{"compound": "FeNi2B", "space_group": "Pnma, No. 62", "method": "PBEsol+SOC", "theoretical E_g [eV]": 0.0}
{"compound": "Mg5HgS4Te2", "space_group": "P3m1, No. 156", "method": "HSE06", "theoretical E_g [eV]": 1.3}
{"compound": "MoAu2", "space_group": "Immm, No. 71", "method": "r²SCAN", "theoretical E_g [eV]": 0.0}
{"compound": "BaPd2S4", "space_group": "P21/m, No. 11", "system": "biaxially strained by -1.6% in the (001) plane", "method": "PBE0-1/3", "theoretical E_g [eV]": 3.0}
{"compound": "C6H8N2", "space_group": "P21/c, No. 14", "system": "1.5 GPa", "method": "GW (G₀W₀@r2SCAN)", "theoretical E_g [eV]": 5.0}
{"compound": "BeNa2GeO4", "space_group": "I-4, No. 82", "method": "PBEsol", "theoretical E_g [eV]": 3.9}
{"compound": "Lu3InO6", "space_group": "R-3, No. 148", "method": "HSE06", "theoretical E_g [eV]": 4.9}
{"compound": "Pt2Cu7", "space_group": "Immm, No. 71", "method": "HSE06", "theoretical E_g [eV]": 0.0}
{"compound": "BaIrGe", "space_group": "P4/nmm, No. 129", "method": "HSE06", "theoretical E_g [eV]": 0.0}
{"compound": "iron monoboride (FeB)", "space_group": "P-6m2, No. 187", "system": "under uniaxial strain of +1.5% in the [1-100] direction", "method": "HSE06", "theoretical E_g [eV]": 0.0, "experiment": "unstrained FeB (Pnma): band gap = 0 eV (a metal, no gap)"}
{"compound": "dolomite-type Cd0.5Mg0.5CO3", "method": "HISS", "theoretical E_g [eV]": 6.8}
{"compound": "PbHgSSe", "space_group": "P3m1, No. 156", "method": "HSEsol", "theoretical E_g [eV]": 1.1}